amorphous In-Ga-Zn oxide (In:Ga:Zn = 5:1:3), Zn atom (bonded to 5 O; to 4 O without the defect; 2.87 Å from the defect) at an O vacancy holding one H (charge -1; as H on metal; the missing O was bonded to 1 Ga and 2 Zn; nearest metals In at 1.6 Å, In at 1.8 Å, Zn at 1.9 Å, Zn at 3.5 Å and In at 3.6 Å); LAK on r²SCAN geometries (remark: such values missed their lab check; a learned potential made the glass; it may ionize in a larger cell; metals trap two of the electrons, and in HSE06 such forms are almost never as stable as charge +1); ⁶⁷Zn C_Q 17.8 MHz
hydroxylated ZrO₂(-111) in the monoclinic phase, with 4.5 bridging OH/nm², reaction O-H* + MoO2Cl2 → O-MoO2Cl* + HCl, slab cell with a surface area of 1.33 nm²; r²SCAN+rVV10 (remark: not checked against measurements); energy change of reaction from isolated reactants to adsorbed products -2.63 eV; reaction energy between isolated reactants and isolated products -1.97 eV; by-product desorption energy 0.67 eV
amorphous InGaZnO₄ surface at a coverage of 6.9 OH per nm², Al atom (in C4H10Al; bonded to 2 C, and to 2 O of the surface) of reacted AlEt3 (split into C4H10Al (on O) and C2H5 (on Ga)), adsorption density 0.86 nm⁻²; r²SCAN ΔSCF on r²SCAN+rVV10 geometries (remark: not checked against measurements; one small patch, and a learned potential made the glass; the surface is metastable, as it has a lower form; other products may be lower); shift in Al 2p3/2 binding energy from that of Al bonded to 3 C in triethylaluminium vapour -1.02 eV; initial-state part of the Al 2p3/2 shift (relative to Al bonded to 3 C in gaseous AlEt3) 0.07 eV; final-state (screening) part of the Al 2p3/2 shift (relative to Al bonded to 3 C in gaseous AlEt3) -1.09 eV
β-gallium oxide, C replacing O (C_O), charge +1, spin 1/2, on the O site with 3 Ga at a mean 1.87 Å, about Cs symmetry, nucleus: C with 1 O at 1.45 Å and 3 Ga at 1.97 to 2.27 Å, part of the defect and with the most spin; r²SCAN on HSE06 geometries (remark: this charge is never the stable one); Voronoi atomic spin population ρ 0.599 electrons
threefold-coordinated Ga atom with one dangling bond and three N neighbours, near the interface between SiO₂ and the polar faces of Al₀.₂₅Ga₀.₇₅N, 0.6 Å into the Al0.25Ga0.75N from interface 1, the metal face, (0001), of Al0.25Ga0.75N against SiO2, total charge +1, reaction: Ga-H + H on an anion → bare Ga + H2; HSE06 + transition-state theory with a kT/h prefactor (remark: one path at one site in one model; the reactants have a lower arrangement; not checked against measurements); log10 of the ZPE-corrected forward rate constant in s⁻¹ at 125 °C 10.1; log10 of the ZPE-corrected forward rate constant in s⁻¹ at 400 °C 11.5
O-deficient, Sc-doped monoclinic Hf₀.₅Zr₀.₅O₂ (P21/c), 6.25% of cation sites holding Sc and 1.56% of O sites empty for charge neutrality, lattice-matched to the polar phase's (001) plane under -2% biaxial strain, own minimum-energy orientation, cation disorder from a single Hf₁₅Zr₁₅Sc₂O₆₃ SQS; r²SCAN+rVV10 (remark: not checked against measurements); mean strain-clamped static permittivity, electronic plus ionic 17.3; static ε^S_33 in the film frame, long axis along the normal and twofold axis in the plane 15.2; average high-frequency dielectric constant ε_∞ 4.72; lowest principal static dielectric constant at constant strain 14.9; intermediate principal static dielectric constant at constant strain 18.3; maximum principal static dielectric constant, strain-clamped 18.9
O-deficient, Mg-doped monoclinic Hf₀.₅Zr₀.₅O₂ (P21/c), 3.12% of cation sites holding Mg and 1.56% of O sites empty for charge neutrality, lattice-matched to the polar phase's (111) plane under +2% biaxial strain, own minimum-energy orientation, cation disorder from a single Zr₁₆Hf₁₅MgO₆₃ SQS; r²SCAN+rVV10 (remark: not checked against measurements); energy referenced to the polar Pca21 film -11.3 meV per formula unit
Sc,V-codoped polar orthorhombic ZrO₂ (Pca2₁) with 3.12% Sc and 3.12% V on the cation sites, relaxed lattice parameters and positions (zero stress), one Zr₃₀ScVO₆₄ SQS, no configurational averaging; r2SCAN; mean strain-clamped static permittivity, electronic plus ionic 28.2; long-axis (a) static dielectric constant, strain-clamped 23.3; static dielectric constant along b at fixed strain 30.5; ε_cc(0) at fixed strain, c being the polar axis 30.6
MoF6 adsorbed on bare CoSi2(111), ending in a Si-Co-Si trilayer, coverage 0.91 per nm², intact; r²SCAN+rVV10 (remark: partly dissociated, with a bond stretched by over 18%; distant slab atoms move, so it may depend on the cell's size; at best metastable, as a reacted form is lower in r2SCAN+rVV10); sum of the net atomic Bader charges over the adsorbate -2.00 e; adsorbate-induced work-function shift, Δφ 0.51 eV; size of the Hirshfeld-partitioned spin moment on the adsorbed species 2.11 μ_B
gas-phase dissociation TeH(SiMe3)⁻ → TeH + SiMe3⁻; ωB97M-V//ωB97X-D3(BJ) (remark: not checked against measurements; the ion is at best metastable); D(0 K) 1.74 eV
adatom of F on free-standing puckered monolayer GeS; rev-vdW-DF2 (remark: not checked against measurements); binding energy of the free neutral atom to the sheet (positive if bound) 3.47 eV
LaF₃ (0001) surface, reaction La* + F* + HCOOH(g) → La(HCOO)* + HF(g) at a top La atom (originally bonded to 9 F), A = 1.33 nm² per surface cell; r²SCAN+rVV10 (remark: not checked against measurements); reaction energy of the ligand's uptake 0.00 eV
(0001) surface of β-Si₃N₄ bearing 6.0 NH₂ and 6.0 NH per square nanometer, band of the C-C stretch of CH bonded to two C and Hf (mixed with the bend of CH bonded to two C and Hf; C-C stretch of CH3 bonded to C; the 3rd highest in wavenumber of 3 such; one mode per cell) at the reacting site after the step N-H* + Hf(MeCp)2Me(OMe) → N-Hf(MeCp)2(OMe)* + CH4, A_cell = 1.5 nm²; PBEsol (remark: not checked against measurements; the product may have lower forms); infrared intensity per cell for polarization perpendicular to the surface 0.2 km/mol
germanium-doped wurtzite Al₀.₆₇Sc₀.₃₃N (12.5% of the cation sites) with 4.17% compensating cation vacancies, relaxed lattice parameters and positions (zero stress), one Al₂₄Sc₁₆Ge₆N₄₈ SQS, no configurational averaging; r²SCAN+rVV10; mean Z*_⊥(Al), perpendicular to c 2.67 e; average cc component of the Born effective charge tensor of Al 2.73 e; mean Z*_⊥(Sc), perpendicular to c 3.03 e; average cc component of the Born effective charge tensor of Sc 3.32 e; mean Z*_⊥(Ge), perpendicular to c 3.22 e; average cc component of the Born effective charge tensor of Ge 3.46 e
alpha-quartz SiO2 (P3221), Hf on Si's site next to a vacancy of O, charge 0, atom: Hf with 3 O at 1.90 to 1.92 Å, part of the defect; HSE06 ΔSCF on r²SCAN geometries (remark: such values missed their lab check, which had only other elements; the frozen core may make Hf's shifts 10 to 20% too large); Hf 4f core-level binding energy shift relative to substitutional Hf on the Si site in charge state 0 0.04 eV
zinc-blende GaAs (F-43m), Cr on Ga's site, net spin 2 μB at charge +1 and 3 μB at charge 0; r2SCAN (remark: may be a broken-symmetry spin state; such barriers missed their lab check, and real ones can be far lower); activation barrier for capture of an electron at charge +1, Marcus model 0.95 eV; classical thermal barrier for hole capture from the 1D configuration-coordinate model, starting charge state 0 0.00 eV; Marcus barrier for valence-band hole capture by the 0 charge state 0.00 eV